Computed values

a single Au adatom on bare monoclinic ZrO2(-111) / r²SCAN+rVV10 (remark: this method missed its lab check on metal adatoms) / energy change on adsorbing an isolated atom on the surface (negative if bound): -1.428 eV
antipolar Pbca Hf₀.₅Zr₀.₅O₂ (001) slab in vacuum (6 cation layers), indexed on a 10.0 × 5.2 × 5.1 Å cell, Hf and Zr in alternate planes, bare, doped with 2 N for O and 1 O vacancy per 53 Å² cell, dopants in the outermost cation layer / r²SCAN+rVV10 (remark: not checked against measurements; includes a lasting rearrangement of the host) / dopant-induced mean bond-vector change of cation layer 1 (layers counted from the face near the dopants): 0.70 Å / dopant-induced mean bond-vector change of cation layer 2 (layers counted from the face near the dopants): 0.38 Å / dopant-induced mean bond-vector change of cation layer 3 (layers counted from the face near the dopants): 0.18 Å / dopant-induced mean bond-vector change of cation layer 4 (layers counted from the face near the dopants): 0.04 Å / dopant-induced mean bond-vector change of cation layer 5 (layers counted from the face near the dopants): 0.01 Å / dopant-induced mean bond-vector change of cation layer 6 (layers counted from the face near the dopants): 0.01 Å
gaseous MoO(NMe2), name: (dimethylamido)oxomolybdenum / G0W0@ωB97X-D3(BJ)//ωB97X-D3(BJ) (remark: not checked against measurements) / electron binding energy of occupied level 7, numbered downward from the highest with degenerate levels taken together: 11.3 eV / electron binding energy of occupied level 8, numbered downward from the highest with degenerate levels taken together: 11.9 eV / electron binding energy of occupied level 9, numbered downward from the highest with degenerate levels taken together: 12.0 eV / electron binding energy of occupied level 10, numbered downward from the highest with degenerate levels taken together: 12.2 eV / electron binding energy of occupied level 11, numbered downward from the highest with degenerate levels taken together: 12.3 eV / electron binding energy of occupied level 12, numbered downward from the highest with degenerate levels taken together: 12.8 eV
a-InGaZnO (In:Ga:Zn = 2:3:1), O atom (bonded to 2 Ga and 1 Zn; 1.89 Å from the defect) at interstitial H (charge +1; as a hydroxyl; nearest metals Ga at 2.4 Å, In at 2.5 Å, Ga at 2.5 Å, Ga at 2.8 Å and Ga at 3.0 Å) / r²SCAN (remark: not checked against measurements; a learned potential made the glass; includes a lasting rearrangement of the glass; without the cell's charged background, about 0.2 eV higher per unit of positive charge; with the core hole its sign may differ) / initial-state O 1s binding energy relative to the average for oxygen in the defect-free film: 0.08 eV / O 1s binding energy shift without final-state effects, relative to the same atom in the absence of the defect: 0.26 eV
polar orthorhombic (Pca21) Hf0.5Zr0.5O2 with La on 12.5% of the cation sites and F on 6.25% of the anion sites, stress-free, one quasi-random Hf14Zr14La4O60F4 cell, single domain, axis 1 the long one and 3 along the polarization as counted from fluorite / r²SCAN (remark: not checked against measurements) / elastic stiffness coefficient c44 (Voigt notation): 79 GPa / elastic stiffness coefficient c55 (Voigt notation): 68 GPa / elastic stiffness coefficient c66 (Voigt notation): 95 GPa
ZrSi₂ (zirconium disilicide) (Cmcm), Mo diffusion by exchange with a vacancy, on Zr's site, paired with a Zr vacancy, axes c < a < b / RPBE on r²SCAN geometries (remark: not checked against measurements) / solute–vacancy binding energy (positive = attractive): 0.36 eV
HfN (hafnium nitride) (Fm3̄m), Beᵢ diffusion / r²SCAN / Bader charge on Be in the most stable configuration: -0.40 e / local magnetic moment on Be in the most stable configuration: 0 Bohr magnetons / relaxation volume in the lowest-energy state: 16.1 Å³ / minimum Be-N distance in the ground state: 1.55 Å
rhombohedral aluminum fluoride, Mnᵢ, under the most favourable growth conditions for the dopant, Δμ_Mn = 0 eV relative to the elemental phase / r²SCAN with HSE06 band edges (remark: a lower state may be missing; the guest may have taken a host atom's site; not checked against measurements) / formation energy at the VBM for charge state -1: 15.28 eV
reaction 9 Cu(P(CH3)3)Cp(g) + 7 Al(CH3)3(g) → Cu9Al4(s) + 3 Al(CH3)2Cp(g) + 6 CpH(g) + 9 P(CH3)3(g) + 15/2 C2H4(g) + 9/2 H2(g) / ωB97M(2) with measured sublimation enthalpies and rev-vdW-DF2's formation energy of the solid (remark: the same calculation in ωB97M-V missed its lab check) / ΔH_rxn(298 K): 6.66 eV
gaseous SbI3, name: antimony triiodide / binary-encounter-Bethe (BEB) theory on Hartree-Fock orbitals with an ωB97M-V threshold (remark: this method missed its lab check) / peak electron-impact TICS: 19.9 Å²
intermediate no. 3 in the aqueous reaction of the HF₂⁻ anion that cleaves the Ta-O bond of TaO(OH)₂-OTaO(OH)₂, a Ta₂O₅ cluster model, 3 further explicit waters, etchant at 1 mol/L, a path on which the metal first binds the new group; at this point: with the bond whole and a new group other than water on the metal / B3LYP-D4/C-PCM / Ta(central)–O(leaving) bond length: 1.889 Å
hexafluorobutadiene adsorbed on GaN(0001), with NH2 on three in four of the top Ga atoms and NH3 on the rest, 0.95 intact molecules per nm² / r²SCAN+rVV10 in VASP (remark: not checked against measurements; the slab has an unscreened polarization field; at best metastable, as a reacted form is lower in r2SCAN+rVV10) / adsorbate binding energy Eb (more negative = stronger binding): -0.52 eV
the reaction N2H4* → 2 NH2* on Mo(321) precovered with 1.8 acac per nm², 1.67 nm² cell, acac: acetylacetonate / RPBE//rev-vdW-DF2 (remark: the layer has a lower arrangement that the search missed; any barrier to entering the layer is left out) / transition-state energy relative to the gas-phase reactant: -0.73 eV
bare Ir(111), ordered monolayer of the phosphonic acid C11H23O3P (R-PO(OH)2 → RPO3H* + ½ H2, R = undec-10-enyl), 5.24 molecules per nm², 1 per cell / r²SCAN+rVV10 on rev-vdW-DF2 geometries (remark: not checked against measurements) / work function Φ of the uncoated substrate: 5.64 eV
Al(N(CH3)2)(EtCp) adsorbed on Al/Ru-terminated RuAl(110) / rev-vdW-DF2 (remark: this method missed its lab check; an adsorbate's ring lies on the surface, and has nearly left its metal; some starts fell apart, so it may be short-lived) / formation energy taking Al(s), CH₄(g), NH₃(g) and H₂(g) as the reference states: 5.41 eV
MgAl2O4 spinel (Fd-3m), S on O's site / r²SCAN with HSE06 band edges (remark: a further charge may be stable) / highest stable charge q: 4 e / q_min (lowest stable charge state): 0.00 e
R3m-phase InGaZnO₄ doped on the Zn site at Sc/(Sc + Zn) = 11.1 at.% (1.4×10²¹ Sc atoms/cm³), periodically doped crystal, Ga and Zn segregated by layer, neutral dopants, cell held at the pristine r2SCAN size and shape, no spin-orbit interaction / HSE06 on r²SCAN geometries (remark: this method missed its lab check) / m_opt,∥c (undoped host, RBA, matched electron concentration): 0.534 m₀ / optical effective mass for E ⊥ c (pure host, rigid bands, equal electron count): 0.424 m₀
Ni3Si (Pm-3m), Ru on Ni's site / optB86b-vdW on r²SCAN geometries (remark: not checked against measurements) / defect formation energy of dissolved Ru, chemical potentials fixed by bulk Ru and bulk Ni: 0.91 eV
α-Al₂O₃(0001) slab with a fluorinated surface holding 15.3 F per nm², ligand transfer F* + SiCl4 → Cl* + SiFCl3, which hands Cl to a top Al atom (originally bonded to 3 O and 3 F; already with 2 Cl in place of as many F), surface unit cell of 1.37 nm² / r²SCAN+rVV10 / ZPE(TS) − ZPE(adsorbed state): -0.03 eV / ZPE(TS) − ZPE(separated reactants): -0.02 eV / ΔZPE of adsorption before reaction: 0.01 eV
clean wurtzite ZnO(101̄0) surface, etch step CH2F2(g) → CH2F (on 1 O and 1 Zn) + F (on 1 Zn), with the surface's Zn-O formed, and Zn-O parted (CH2F2 breaking its C-F bond), 1.34 nm² supercell / RPBE//r²SCAN+rVV10 (remark: not checked against measurements) / reactant adsorption energy (negative if bound): 0.03 eV / energy change on forming the product from the separated reactants: -0.89 eV
gaseous GaCl(OiPr), name: chloro(isopropoxo)gallium / G0W0@ωB97X-D3(BJ)//ωB97X-D3(BJ) (remark: not checked against measurements) / electron binding energy of occupied level 13, numbered downward from the highest with degenerate levels taken together: 14.6 eV / electron binding energy of occupied level 14, numbered downward from the highest with degenerate levels taken together: 15.1 eV / electron binding energy of occupied level 15, numbered downward from the highest with degenerate levels taken together: 16.0 eV / electron binding energy of occupied level 16, numbered downward from the highest with degenerate levels taken together: 16.4 eV / electron binding energy of occupied level 17, numbered downward from the highest with degenerate levels taken together: 19.6 eV / electron binding energy of occupied level 18, numbered downward from the highest with degenerate levels taken together: 19.7 eV
bare r-TiO₂(110) (rutile phase), In atom (in C2H6In; bonded to 2 C, and to 2 O of the surface) of the adsorbed product of the step InMe3 → InMe2* + Me*, adsorbed at a surface density of 0.87 × 10¹⁴ per cm² / PBEsol ΔSCF on r²SCAN+rVV10 geometries (remark: not checked against measurements; the product may have lower forms) / In 3d5/2 CLS w.r.t. In bound to 3 C in gaseous Me3In: 0.00 eV
the reactant complex of the gas-phase abstraction Hf(CH3O)4 + O → Hf(CH3O)3(HCHO) + OH, triplet / ωB97X-D3(BJ) / net unpaired spin population on the atoms from the first reactant: 0.43
a-Si₃N₄ surface model with 4.3 NH₂ sites and 4.3 NH sites per nm², etch step (*N)3SiF + HCl(g) → (*N)2SiClF + *NH (HCl breaking the Si-N back bond), attack on the 1.74 Å bond of the Si with pre-reaction bonds to F (1.61 Å) and N (1.74, 1.74, 1.75 Å), in a cell of 1.16 nm² / HSE06-D3(BJ)//r²SCAN+rVV10 with a CCSD(T) cluster correction (remark: not checked against measurements; its edge-sharing tetrahedra may be unusually reactive; one patch of a glass that a learned potential made; one site of one small amorphous model; the surface is metastable, as it has a lower form) / energy change on forming the product from the separated reactants: -0.41 eV